Simulation summary

Calculations on Sr4CaO5 (I4/m) (wavelength: 266, thickness: 2000, diameter: 50, bias: 3, gap: HSE06, bands: semilocal) with a photodiode's simulation (drift-diffusion, with HSE06's gap and AMSET on r2SCAN's bands) yield a QE at 266 nm of 0.00 % and a bandwidth-efficiency product of 0.00 GHz.